Computed values

We ran HSE06 on Cu$_{2}$Al intermetallic (No. 139) and found that its frequency of the lowest Γ-point optical mode (negative values denote imaginary frequencies) is 185.8 cm^-1.
When the palladium nickel silicide PdNiSi$_{4}$ (No. 166) is calculated with PET-OMAD-S (machine-learned potential), the frequency of the lowest Γ-point optical mode (negative values denote imaginary frequencies) is 62.90 cm^-1.
When MgCd2HgS4 (P3m1) is calculated with PBEsol, the frequency of the lowest Γ-point optical mode (negative values denote imaginary frequencies) is 27.31 cm^-1.
When Rb$_{2}$AuBi intermetallic (No. 63) is calculated with PBEsol, the frequency of the lowest Γ-point optical mode (negative values denote imaginary frequencies) is 22.79 cm^-1.
When Pb$_{2}$Si$_{3}$C$_{3}$ (No. 6) is calculated with PBEsol, the frequency of the lowest Γ-point optical mode (negative values denote imaginary frequencies) is 21.60 cm^-1.
We ran HSE06 on Al$_{2}$In$_{2}$SbAs$_{3}$ (No. 115) (+1.5% strain applied along the [001] axis) and found that its frequency of the lowest Γ-point optical mode (negative values denote imaginary frequencies) is 41.88 cm^-1.
When Pt$_{6}$CdAg$_{3}$ intermetallic (No. 6) ((010) plane strained biaxially by +0.75%) is calculated with PBEsol, the frequency of the lowest Γ-point optical mode (negative values denote imaginary frequencies) is 35.12 cm^-1.
When alpha′-Ag3In (Pm-3m) is calculated with WC, the frequency of the lowest Γ-point optical mode (negative values denote imaginary frequencies) is 101.2 cm^-1.
We ran MACE-MPA-0 (machine-learned potential) on Ba2CdCu (R3m) (on the lattice of Ba2AgCu) and found that its frequency of the lowest Γ-point optical mode (negative values denote imaginary frequencies) is 51.34 cm^-1.
We ran PBEsol on ScAuO2 (P63/mmc) (+1% biaxial strain in the (0001) plane) and found that its frequency of the lowest Γ-point optical mode (negative values denote imaginary frequencies) is 44.55 cm^-1, its directionally averaged lattice thermal conductivity κ$_{L}$ at room temperature is 11.93 W m-1 K-1, its 300 K lattice thermal conductivity (LTC) transverse to the c axis is 9.842 W m-1 K-1, its κ$_{L}$,c(300 K) is 16.10 W m-1 K-1 and its average κ$_{L}$ at room temperature (isotopically pure) is 11.93 W m-1 K-1.
We ran PBEsol on BaIr2Cu (R3m) and found that its frequency of the lowest Γ-point optical mode (negative values denote imaginary frequencies) is 49.10 cm^-1.
When BeHgPb2As4 (I-42m) (on the lattice of BeHgSn2As4) is calculated with PBEsol, the frequency of the lowest Γ-point optical mode (negative values denote imaginary frequencies) is 28.57 cm^-1.
When In$_{3}$As$_{2}$S (No. 164) is calculated with r²SCAN, the frequency of the lowest Γ-point optical mode (negative values denote imaginary frequencies) is 65.27 cm^-1.
We ran r²SCAN on W3S8O (Cmmm) (at 4 GPa) and found that its frequency of the lowest Γ-point optical mode (negative values denote imaginary frequencies) is -469.6 cm^-1.
When β-molybdenum monoboride (No. 63) ((010) plane strained biaxially by +1%) is calculated with optB88-vdW, the frequency of the lowest Γ-point optical mode (negative values denote imaginary frequencies) is 183.9 cm^-1.
When Fe$_{3}$Al$_{2}$Sn intermetallic (No. 164) is calculated with MACE-MPA-0 (machine-learned potential), the frequency of the lowest Γ-point optical mode (negative values denote imaginary frequencies) is 127.9 cm^-1.
When SnTiS$_{2}$Se$_{2}$ (No. 6) (under 4 GPa pressure) is calculated with rVV10, the frequency of the lowest Γ-point optical mode (negative values denote imaginary frequencies) is 62.81 cm^-1.
We ran PET-MAD-S 1.6+D3(BJ) (machine-learned potential) on the strontium gallium hydride SrGa$_{2}$H$_{6}$ (No. 160) (using the RaGa$_{2}$H$_{6}$ cell parameters) and found that its frequency of the lowest Γ-point optical mode (negative values denote imaginary frequencies) is -568.6 cm^-1.
When TaNb$_{2}$Mo$_{3}$ intermetallic (No. 65) is calculated with MACE-MPA-0 (machine-learned potential), the frequency of the lowest Γ-point optical mode (negative values denote imaginary frequencies) is 116.9 cm^-1.
When SnSTe (No. 24) (-1% strain applied along the [100] axis) is calculated with PBEsol, the frequency of the lowest Γ-point optical mode (negative values denote imaginary frequencies) is -26.09 cm^-1.
We ran r²SCAN on the yttrium scandium indium nitride Y$_{2}$ScInN$_{4}$ (No. 123) ((001)-plane biaxial strain: -1.5%, cell clamped out of plane) and found that its frequency of the lowest Γ-point optical mode (negative values denote imaginary frequencies) is -157.0 cm^-1.
When Al$_{2}$GeTe (No. 122) is calculated with PBEsol, the frequency of the lowest Γ-point optical mode (negative values denote imaginary frequencies) is 65.89 cm^-1.
We ran PBEsol on LiVOsGe (F-43m) and found that its frequency of the lowest Γ-point optical mode (negative values denote imaginary frequencies) is 205.4 cm^-1.
We ran PBEsol on Al$_{2}$PAs (No. 166) and found that its frequency of the lowest Γ-point optical mode (negative values denote imaginary frequencies) is 46.10 cm^-1.